Computed values

crystal	space group	system	method	calculated band gap [eV]
LuInS2	No. 194	-	LC-ωPBE	5.15
Sr2N2Cl	No. 15	(001) in-plane biaxial strain of -3%, no out-of-plane cell relaxation	HSE06	0.00
Cs2AsNO6	No. 25	-	evGW0@r²SCAN	6.43
Ag2Cu3Al3	No. 155	-	GGA-PBEsol	0.00